Simulation summary

r2SCAN+rVV10 run on freestanding (111)-oriented ZrO₂ thin film 6 cation layers thick, cut from the ferroelectric orthorhombic Pca2_1 phase, polar axis c, with 1 × (OH⁻ added on the positive face and H⁺ added on the negative face), doped with 1 Ge for Zr per 46 Å² cell, dopants in the middle layers (remark: not checked against measurements) finished: site-averaged germanium effective coordination number = 5.4, avg. bond length (Ge) = 1.918 Å, avg. Ge partial charge (Bader) = 2.48 e, mean change of the bond vectors well away from the dopants = 0.02 Å